LiNbO3-type zinc tin trioxide, holes
functional: HSE06 + spin-orbit coupling
maximum power factor per unit relaxation time (PF/τ) at 300 K: 24 ×10¹⁰ W/(m K² s)
maximum power factor per unit relaxation time (PF/τ) at 600 K: 37 ×10¹⁰ W/(m K² s)
maximum power factor per unit relaxation time (PF/τ) at 900 K: 40 ×10¹⁰ W/(m K² s)

MoW$_{3}$Te$_{6}$Se$_{2}$ (space group P$\bar{6}$m2)
functional: r2SCAN+rVV10
phonon free energy F$_{ph}$(50 K): 29 meV/atom
phonon free energy F$_{ph}$(100 K): 24 meV/atom
phonon free energy F$_{ph}$(200 K): 4 meV/atom
phonon free energy F$_{ph}$(298 K): -27 meV/atom
phonon free energy F$_{ph}$(600 K): -167 meV/atom
phonon free energy F$_{ph}$(1000 K): -411 meV/atom

SrLaGaO4 (space group I4mm)
functional: DFT-r2SCAN
mean onsite force constant of the strontium atoms: 133 N/m
mean onsite force constant of the lanthanum atoms: 184 N/m
mean onsite force constant of the gallium atoms: 298 N/m
mean onsite force constant of the oxygen atoms: 156 N/m

calcium monophosphide (space group P$\bar{6}$m2)
functional: DFT-r2SCAN
maximum polar-mode LO frequency ω$_{LO}$: 349 1/cm